Simulation summary

crystal, system, theory, remark, result
F at an O vacancy near the interface of Al-doped HfO2/SiO2 on Si(001), "0.5 Å into the amorphous SiO2 from interface 2, the first interface of SiO2 with HfO2", DFT-HSE06, one site in one model, "net spin magnetic moment in charge state 0 1 μB; d(F–Si), shortest bond of the F atom, q = 0 1.600 Å; IAO-based partial atomic charge on F at total charge 0 -0.52 e; largest Hirshfeld atomic magnetic moment, on Si, in charge state 0 0.61 μB"
"regular As-As bond + 2 F, near the Al2O3/In0.5Ga0.5As(001) interface, As-terminated", "1.2 Å deep in In0.5Ga0.5As, interface 1, top As-terminated In0.5Ga0.5As(001)/Al2O3 interface", DFT-HSE06, one site in one model; the passivant doesn't stay bonded at the defect, net spin magnetic moment in charge state -2 0.00 μB
a C vacancy near the interface of SiO2 on 4H-SiC(1-100), "2.1 Å into the 4H-SiC from interface 2, at a site bonded to 4 Si", DFT-HSE06, one site in one model; the defect moves or rebonds away from this site, "net spin magnetic moment in charge state +1 1 μB; minimum Si–Si distance across the vacancy (q = +1) 3.09 Å; largest Hirshfeld atomic magnetic moment, on Si, in charge state +1 0.45 μB"
"V_O with 2 N substituting for 2 adjacent O, near the amorphous Al2O3/amorphous SiO2 interface", "a-Al2O3 side of interface 1, d = 1.2 Å", DFT-HSE06, one site in one model, "net spin magnetic moment in charge state -1 1 μB; largest Hirshfeld atomic magnetic moment, on Al, in charge state -1 0.40 μB"
near-interface V_S–N defect in an a-HfO2/ML MoS2 stack, 1.5 Å from interface 1 in monolayer MoS2, HSE06+D3(BJ), one site in one model, "net spin magnetic moment in charge state -1 0.00 μB; d(N–Mo), shortest bond of the N atom, q = -1 1.997 Å; IAO-based partial atomic charge on N at total charge -1 -0.69 e"
single Cl atom on a freestanding 1H-WSe2 monolayer with one Se vacancy in the top surface, where it lands from below, HSE06-D3(BJ) on r²SCAN+rVV10 geometries, -, net spin magnetic moment μ_s 1 μB; theoretical E_LUMO − E_HOMO at Γ (80 sheet atoms per periodic cell) 0.93 eV
nitrogen on the oxygen site with added hydrogen near the interface of a-Al2O3 on a-InGaZnO4, "a-Al2O3 side of interface 1, d = 2.7 Å", DFT-HSE06, one site in one model; the passivant doesn't stay bonded at the defect; its depth differs with its charge, net spin magnetic moment in charge state +6 0.00 μB
V_O near the interface of orthorhombic Hf0.5Zr0.5O2 with its (100) face on amorphous Al2O3, "in orthorhombic Hf0.5Zr0.5O2, 2.1 Å from interface 1, at a mixed 2Hf/1Zr coordinated site", DFT-HSE06, one site in one model, net spin magnetic moment in charge state +2 0.00 μB; shortest Zr-Hf internuclear distance across the vacancy with the defect in charge state +2 3.83 Å
O interstitial near the amorphous HfO2/amorphous InGaZn4O7 interface, "a-HfO2 at 1.6 Å from interface 2, charge state +2: 1 O, charge state -2: 1 Hf + 1 In + 2 Zn", DFT-HSE06, one site in one model, "net spin magnetic moment in charge state 0 0.00 μB; nearest-neighbour distance of the O atom (O–O), q = 0 1.453 Å; IAO-based partial atomic charge on O at total charge 0 -0.47 e"
O vacancy near the amorphous ZrO2/amorphous Al2O3 interface, "5.2 Å deep in the a-Al2O3 layer measured from interface 1, bonded to 3 Al", DFT-HSE06, one site in one model, net spin magnetic moment in charge state +2 0.00 μB; minimum Al–Al distance across the vacancy (q = +2) 3.64 Å
near-interface O_i at the GaN(0001)/Al2SiO5 interface, "0.0 Å into the amorphous Al2SiO5 from interface 2, the N face, (000-1), of GaN against Al2SiO5, bonded to 1 Al + 3 Ga at charge +2, bonded to 1 Ga + 2 Si at charge -2", DFT-HSE06, one site in one model; its depth differs with its charge, "net spin magnetic moment in charge state +1 1 μB; d(O–N), shortest bond of the O atom, q = +1 1.351 Å; IAO-based partial atomic charge on O at total charge +1 -0.41 e; largest Hirshfeld atomic magnetic moment, on N, in charge state +1 0.64 μB"
an O vacancy with added 2 F near the interface of Si4O5N2 on Si(001), 0.3 Å into the amorphous Si4O5N2 from interface 1, DFT-HSE06, one site in one model, net spin magnetic moment in charge state +2 0.00 μB
nitrogen vacancy near the interface of (1-100)-oriented GaN with SiO2, "depth 3.3 Å in GaN from interface 1, 4 Ga nearest neighbours", DFT-HSE06, one site in one model, "net spin magnetic moment in charge state +2 1 μB; minimum Ga–Ga distance across the vacancy (q = +2) 3.34 Å; largest Hirshfeld atomic magnetic moment, on Ga, in charge state +2 0.18 μB"
extra nickel atom in amorphous SiOₓ where x = 1.75, "charge 0 e, most stable site in each amorphous cell, cell-averaged", DFT-r2SCAN, the glass is a bond-switching model, total spin moment M_tot 0.0 μB
an O vacancy with added NH near the interface of amorphous Al2O3 on monolayer MoS2, 1.5 Å into the amorphous Al2O3 from interface 1, HSE06+D3(BJ), one site in one model, net spin magnetic moment in charge state 0 0.00 μB
carbon on the oxygen site with added hydrogen near the interface of a-SiO2 on a-InGaZnO4, "a-InGaZnO4 side of interface 2, d = 6.7 Å", DFT-HSE06, one site in one model; the passivant doesn't stay bonded at the defect; its depth differs with its charge, net spin magnetic moment in charge state +7 0.00 μB
single helium atom on a pristine suspended single-layer 1H-MoTe2 membrane, in its potential minimum located within the opening, RPBE-D3(0) on r²SCAN+rVV10 geometries, -, "net spin magnetic moment μ_s 0.00 μB; largest antiparallel local magnetic moment (magnitude, within the PAW sphere) 0.72 μB; largest local magnetic moment (magnitude, within the PAW sphere) 0.72 μB"
Ge dangling bond (backed by two Si and one Ge) with added NH2 near the interface of SiO2 on relaxed Si0.25Ge0.75(001), "d_int = 1.4 Å (in Si0.25Ge0.75, from interface #1)", DFT-HSE06, one site in one model; the passivant also bonds to other atoms; its depth differs with its charge, net spin magnetic moment in charge state 0 0.00 μB
H-decorated V_N near the interface between Si3N4 and the polar GaN surfaces, "a-Si3N4/GaN(0001) Ga-face, interface 1, 3.4 Å into the a-Si3N4", DFT-HSE06, one site in one model; the passivant doesn't stay bonded at the defect; its depth differs with its charge, "net spin magnetic moment in charge state +1 1 μB; d(H–N), shortest bond of the H atom, q = +1 1.024 Å; IAO-based partial atomic charge on H at total charge +1 0.31 e; largest Hirshfeld atomic magnetic moment, on Si, in charge state +1 0.41 μB"
single Si atom on suspended graphene containing a hexavacancy (one C6 ring removed), at the transition state for permeation, r²SCAN+rVV10, "the top is no saddle, but the path's highest minimum; the spin state depends on the k-mesh", "net spin magnetic moment μ_s 2 μB; largest antiparallel local magnetic moment (magnitude, within the PAW sphere) 0.56 μB; largest local magnetic moment (magnitude, within the PAW sphere) 0.57 μB"
Si vacancy with 3 extra H atoms near the SiO2/Si(001) interface in model 2, "Si side of interface 1, d = 2.7 Å", DFT-HSE06, one site in one model, "net spin magnetic moment in charge state 0 1 μB; largest Hirshfeld atomic magnetic moment, on Si, in charge state 0 0.44 μB"
an Al vacancy near the interface of Al2O3 on Al0.25Ga0.75N(0001), "4.1 Å into the Al0.25Ga0.75N from interface 2, the N face, (000-1), of Al0.25Ga0.75N against Al2O3, at a site bonded to 4 N", DFT-HSE06, one site in one model; the defect moves or rebonds away from this site, "net spin magnetic moment in charge state +4 1 μB; minimum N–N distance across the vacancy (q = +4) 1.27 Å; largest Hirshfeld atomic magnetic moment, on N, in charge state +4 0.77 μB"
"interstitial H near the Al2O3/InP(001) interface, the InP being In-terminated", "1.7 Å into the InP from interface 2, the lower cation-terminated (001) face of InP against Al2O3, bonded to 1 P at charge +1, bonded to 1 P at charge -1", DFT-HSE06, one site in one model, "net spin magnetic moment in charge state 0 1 μB; d(H–P), shortest bond of the H atom, q = 0 1.416 Å; IAO-based partial atomic charge on H at total charge 0 -0.01 e; largest Hirshfeld atomic magnetic moment, on In, in charge state 0 0.32 μB"
S-vacancy–F complex near the interface of h-BN on a single MoS2 layer, 1.5 Å from interface 1 in monolayer MoS2, HSE06+D3(BJ), one site in one model, "net spin magnetic moment in charge state 0 1 μB; d(F–Mo), shortest bond of the F atom, q = 0 2.134 Å; IAO-based partial atomic charge on F at total charge 0 -0.52 e; largest Hirshfeld atomic magnetic moment, on Mo, in charge state 0 0.79 μB"
tin on the indium site with added fluorine near the interface of a-HfO2 on a-In2O3, "a-In2O3 side of interface 1, d = 0.3 Å", DFT-HSE06, one site in one model, net spin magnetic moment in charge state +2 0.00 μB
gallium vacancy near the interface of SiO2 with the two polar faces of Al0.25Ga0.75N, "3.9 Å into the Al0.25Ga0.75N from interface 2 (N-face (000-1) Al0.25Ga0.75N against SiO2), site bonded to 4 N", DFT-HSE06, one site in one model; the defect moves or rebonds away from this site, "net spin magnetic moment in charge state +4 1 μB; minimum N–N distance across the vacancy (q = +4) 1.26 Å; largest Hirshfeld atomic magnetic moment, on N, in charge state +4 0.76 μB"
a Ge dangling bond (backed by two O and one Ge) with added NH2 near the interface of GeO2 on Ge(001) (model 2), 1.2 Å into the amorphous GeO2 from interface 1, DFT-HSE06, one site in one model; its depth differs with its charge, net spin magnetic moment in charge state 0 0.00 μB
an extra Ti atom in silicon-rich hydrogenated amorphous silicon nitride (SiN:H) with 13% H, "charge +4, mean over cells' lowest sites", DFT-r2SCAN, the glass is a bond-switching model; charge or spin leaves the guest in some cells; an electronic state is unsure; the guest binds to a flaw of the glass in some cells, total spin moment M_tot 0.0 μB
carbon on the oxygen site with added hydrogen near the interface of a-HfO2 on a-InGa3Zn2O8, "a-InGa3Zn2O8 side of interface 1, d = 1.9 Å", DFT-HSE06, one site in one model; the passivant doesn't stay bonded at the defect, "net spin magnetic moment in charge state +4 1 μB; largest Hirshfeld atomic magnetic moment, on C, in charge state +4 0.52 μB"
O interstitial defect near the interface between SiO2 and the underlying Si3N4, "1.4 Å from interface 2 in a-Si3N4, bonded to 2 Si for q = +2 and to 2 Si for q = -2", DFT-HSE06, one site in one model; its depth differs with its charge, "net spin magnetic moment in charge state +1 1 μB; d(O–Si), shortest bond of the O atom, q = +1 1.605 Å; IAO-based partial atomic charge on O at total charge +1 -0.88 e; largest Hirshfeld atomic magnetic moment, on N, in charge state +1 0.37 μB"
Zn substituting for Al near the a-Al2O3/a-InGa3Zn2O8 interface, "2.0 Å deep in the a-Al2O3 layer measured from interface 2, bonded to 4 O", DFT-HSE06, one site in one model, "net spin magnetic moment in charge state -1 0.00 μB; d(Zn–O), shortest bond of the Zn atom, q = -1 1.881 Å; IAO-based partial atomic charge on Zn at total charge -1 1.55 e"
P on Si's site with added H near the interface of SiO2 on Si0.75Ge0.25(001) strained to Si, 3.5 Å into the Si0.75Ge0.25 from interface 1, DFT-HSE06, one site in one model; the passivant doesn't stay bonded at the defect, net spin magnetic moment in charge state +2 0.00 μB